Calculations on a Li–Ca defect pair (Li(i)–Ca(Ga)) in wurtzite GaN (most stable configuration of each charge state) with HSE06 (remark: not checked against measurements) yield a relaxation volume for q = +1, EF at the VBM of 14.7 Å3, a charge-state +1 relaxation volume, Fermi level pinned to the conduction band edge of 20.8 Å3, a dΔE_f/dε for (001) in-plane biaxial strain (positive in tension), q = +1, εF = 0 at the VBM of -353 meV/%, a lowest slope of formation energy vs. tensile strain among defect orientations, uniaxial stress along [100], charge +1, Fermi level at the valence band maximum of -129 meV/% and a maximum strain derivative of the defect formation energy over orientations, uniaxial tension along [100], charge state +1, Fermi level at the VBM of -100 meV/%.
Calculations on an As vacancy near the interface of HfO2 on Ga-terminated GaAs(001) (1.8 Å into the GaAs from interface 1, the upper cation-terminated (001) face of GaAs against HfO2, at a site bonded to 4 Ga) with r2SCAN (remark: one site in one model; a metastable level in HSE06; the same calculation in HSE06 missed its lab check) yield a thermodynamic charge-state transition energy (+3/+2) from the valence band top of GaAs of 0.12 eV.